Simulation summary

InAlBP3 [Imm2]; LDA; calculated bandgap 0.39 eV
Ce2N2Se [P-3m1], (11-20)-oriented surface, 3.9 Å thick film; HSE12; calculated bandgap 2.89 eV
CoTiO3 [R-3], (0001)-oriented surface, 4.6 Å thick film; r2SCAN; calculated bandgap 0.00 eV [experimental value: bulk CoTiO3 (R-3): band gap 2.28 eV]
Ba3Ca3Mg2 [C2/m]; HSE06; calculated bandgap 0.00 eV